| formula | space group | method | result |
|---|---|---|---|
| tetragonal AuRh2Cr | P4/mmm, no. 123 | r²SCAN | mean spins with what they induce (Cr) 2.02 μB |
| monoclinic AgBa3Si2O8 | C2/m, no. 12 | r²SCAN | mean spins with what they induce (Ag) 1 μB |